First-principles data

crystal, space group, theory, result
monoclinic TaWTeSe3, "Pm, no. 6", r2SCAN+rVV10, vacuum level difference between the two sides of the monolayer 0.33 eV; overall nucleus-to-nucleus thickness of the 2D sheet 3.53 Å; lattice strain on going from bulk to free-standing monolayer 0.0 %; layer-to-layer distance in the crystal 6.65 Å; nearest atom-pair distance across the interlayer gap 3.72 Å
triclinic PtVS4, "P1, no. 1", r2SCAN+rVV10, vacuum level difference between the two sides of the monolayer 0.04 eV; overall nucleus-to-nucleus thickness of the 2D sheet 2.94 Å; layer-to-layer distance in the crystal 5.78 Å; nearest atom-pair distance across the interlayer gap 3.49 Å